We ran HISS on Zr4Ir4Si3Ge (space group No. 6) (under uniaxial strain of -4.5% in the [100] direction, other dimensions fixed) (remark: doubtful: the cells may be in different spin or electronic states, so their differences needn't come from the stated change) and found that its DOS within ~0.4 eV of E_F is 0.402 states/eV per atom, its energy difference ΔE with respect to the unstrained lattice is 42.18 meV atom⁻¹ and its σ (uniaxial, tension positive) is -18.88 GPa.
We ran HISS on Mn3FeCo2Ni6 (space group No. 25) (-1% isotropic strain within the (001) plane) and found that its DOS within ~0.4 eV of E_F is 0.362 states/eV per atom, its DOS spin polarization near E_F is -54.87 % and its maximum site-projected spin moment is 3.864 Bohr magnetons.
We ran TM on WAs (space group No. 63) (+1.5% isotropic strain within the (001) plane) and found that its DOS within ~0.4 eV of E_F is 0.547 states/eV per atom.
When Co3Ni5Sn4 (space group P3m1) is calculated with BEEF-vdW, the DOS within ~0.4 eV of E_F is 0.836 states/eV per atom, the DOS spin polarization near E_F is -35.21 % and the maximum site-projected spin moment is 1.210 Bohr magnetons.